r2SCAN+rVV10 predicts that the (100) surface of MnPtCu2 in I4/mmm (7.4 Å film) has a work function of 4.44 eV.

PET-OMat-S (machine-learned potential) gives the tetragonal B2 Ba1 Ir2 (101) surface in I4/mmm, #139 (11.1 Å film) a surface energy σ of 1.28 J/m^2.

r²SCAN gives the (10-10) surface of Sc2As in P-62m (6.3 Å film) a density of states N(E) averaged over approximately EF ± 0.2 eV of 1.056 states/eV per atom.

HSE predicts that orthorhombic Bi1 Cu1 Pd14 in Amm2, #38 has a density of states N(E) averaged over approximately EF ± 0.4 eV of 0.947 states/eV per atom.